[r²SCAN ΔSCF] a-InGaZnO₄ at a low density of 5.24 g/cm³, O atom (neighbours Ga at 1.91 Å (which has 4 O), Zn at 1.95 Å (4 O), In at 2.17 Å (5 O)), pristine structure from quench run 1 (remark: not checked against measurements; a learned potential made the glass): core-level O 1s binding-energy shift (relative to its element's mean in the defect-free film) = 0.33 eV
[r²SCAN ΔSCF on r²SCAN+rVV10 geometries] OH-terminated α-cristobalite SiO₂(101) bearing 4.9 single Si–OH groups per square nanometer, O atom (in C6H20GeHfN3O3; bonded to H and Ge; donating an H bond to N; one of 2 alike) of the adsorbed product of the step Ge-O-H* + Hf(NMe2)4 → Ge-O-Hf(NMe2)3* + HNMe2 (earlier: GeCl4 binds at O-H and loses Cl as HCl, then H2O replaces the grafted group's Cl with OH, releasing HCl (three times)), adsorbate coverage of 0.61 per nm² (remark: not checked against measurements; the product may have lower forms): core-level O 1s binding-energy shift (relative to O bonded to 2 H in gaseous H2O) = -2.72 eV, initial-state part of the O 1s shift (relative to O bonded to 2 H in gaseous H2O) = 0.06 eV, final-state (screening) part of the O 1s shift (relative to O bonded to 2 H in gaseous H2O) = -2.78 eV